Calculated properties

1. Mo-site Cu substitution at the coincidence interface joining tetragonal MoSi2(110) to Ti(0001), most stable site, 1 solute atom per 0.71 nm² of interface area, commensurate at 4:9 surface cells, rotation 0.1°, ε(Ti) = 2.8% and 2.5%: DFT-r2SCAN (remark: an idealized interface, with no sites tried inside the Ti) distance from the Cu solute to the nearest Si atom 2.33 Å, distance from the Cu solute to the nearest Ti atom 2.50 Å, distance from the Cu solute to the nearest Mo atom 2.90 Å, QTAIM charge of the Cu solute -0.45 e, Hirshfeld magnetic moment of the copper solute 0.00 Bohr magnetons, Voronoi volume V_V of solute Cu 13.8 Å3
2. C11b WSi2 with Cu substituted on Si sites at the (103)[010] symmetric tilt grain boundary, site of lowest segregation energy, one solute atom per 1.00 nm²: DFT-r2SCAN distance from the Cu solute to the nearest Si atom 2.55 Å, distance from the Cu solute to the nearest W atom 2.65 Å, QTAIM charge of the Cu solute -0.16 e, Voronoi volume V_V of solute Cu 13.5 Å3